First-principles data

[DD-RSH-CAM] AuBa2O2Cl (space group R-3m), Se atom occupying a Cl lattice site (SeCl), 1/7 substitution: computed widest gap in the density of states around EF = 3.671 eV, computed energy gap between occupied and unoccupied states = 1.466 eV, M_tot per cell = 1 Bohr magnetons, maximum local spin moment = 0.749 Bohr magnetons
[HSE06 hybrid DFT] Ca4Al5NiO13 (space group P1), far pair (remark: doubtful: the cell, or its vacuum, may be too small for this result): pair interaction energy E_int (negative values indicate attraction) = -0.006 eV
[MACE-MPA-0 (machine-learned potential)] NiCu2AsS4 (space group I-42m), (100) facet, 10.4 Å thick layer: surface energy per unit area = 0.43 J/m2
[r2SCAN meta-GGA] ZrCu2Te3 (space group C2/m), (001) facet, 21.4 Å thick layer: mean distance to the closest neighbouring atom = 2.606 Å, distance between the top and bottom atomic planes of the slab = 19.98 Å, smallest interatomic separation = 2.545 Å
[HSE06 hybrid DFT] Ru3TaSi2 (space group P4/mmm), (110) facet, 8.2 Å thick layer: density of electronic states g(E) within roughly 0.2 eV on either side of the Fermi level = 0.361 states/eV per atom
[MACE-MPA-0 (machine-learned potential)] potassium hexafluoroantimonate (KSbF6) (space group Fm-3m), (001) facet, 13.6 Å thick layer: surface energy per unit area = 0.12 J/m2
[r2SCAN meta-GGA] PtSeTe (space group P3m1), neutral native Pt interstitial (Pt_i), 45-atom host supercell, chemical potentials taken from the elemental phases (remark: doubtful: it includes the strain energy of another functional's geometry): E_f = 1.32 eV
[DFT (PBEsol)] EuAu2Ge2 (space group Fmmm): magnetic moment = 1.36 μB per atom
[HISS] SnMnCs2Te4 (space group Fddd), (001) facet, 19.0 Å thick layer: maximum local spin moment = 4.599 Bohr magnetons
[TM] Sn3PtS7Te (space group R3m), neutral S vacancy (site 2 of 3), 24-atom cell, from the pure elements (remark: doubtful: it includes the strain energy of another functional's geometry): E_f = 1.71 eV
[SCAN+rVV10] Rb3TaSe2Po2 (space group Fmm2), (110) surface, 17.0 Å film: valence band maximum below the vacuum level = 4.93 eV
[r2SCAN meta-GGA] Ca3Sr4, (110)-oriented film, parent-cubic {110} orientation, thickness of about 10 Å, with replacement of the outermost calcium by yttrium: E_vac − EF = 2.68 eV